Computed values

harmonic transition-state theory on RPBE//rev-vdW-DF2 gives HCOOH* dissociation to COOH* + H* on (CH₃)₃CN/Mo(321) with 3.0 (CH₃)₃CN species/nm² (simulation cell of 1.67 nm² in the surface plane) (remark: the layer rearranges into a lower form than its reference; the layer has a lower arrangement that the search missed; counts from the reactant's rearranged layer; the search may have missed a lower arrangement of the layer) a base-10 logarithm of the forward reaction rate constant in s⁻¹ at 200 °C of 12.1, a base-10 logarithm of the forward reaction rate constant in s⁻¹ at 300 °C of 12.3, a base-10 logarithm of the forward reaction rate constant in s⁻¹ at 400 °C of 12.4 and a log10 of the site-normalized backward rate constant in s⁻¹ at unit coverages, 300 °C of 3.6.
harmonic transition-state theory on rev-vdW-DF2 predicts that the HCOOH* → HCO* + OH* step on acac-precovered Rh(111) (1.3 acac nm⁻²) (1.57 nm² cell, acac: acetylacetonate) (remark: this method missed its lab check on clean surfaces' barriers; the barrier may be too high, as the path starts above the reactants' lowest state) has a base-10 logarithm of the forward reaction rate constant in s⁻¹ at 200 °C of 6.3, a base-10 logarithm of the forward reaction rate constant in s⁻¹ at 300 °C of 7.3, a base-10 logarithm of the forward reaction rate constant in s⁻¹ at 400 °C of 8.1 and a log10 of the site-normalized backward rate constant in s⁻¹ at unit coverages, 300 °C of 6.8.